First-principles data

RPBE//rev-vdW-DF2 predicts that the dissociation of adsorbed CO2 into adsorbed CO and O on O-precovered Ru(10-15) (8.9 O atoms per nm²) (supercell area of 1.35 nm²) (remark: the barrier may be too high, as the path starts above the reactants' lowest state; the layer rearranges into a higher form than its reference, and a lower one may exist; the search may have missed a lower arrangement of the layer; the reactant is unbound in this method, so this means little) has a transition-state energy relative to the adsorbed reactant of 1.37 eV.
RPBE//rev-vdW-DF2 predicts that the reaction CH3CCH* → CH3CC* + H* on Mo(321) has a transition-state energy relative to the adsorbed reactant of 0.91 eV and a transition-state level on the energy profile, with the gas-phase reactant as zero of -1.92 eV.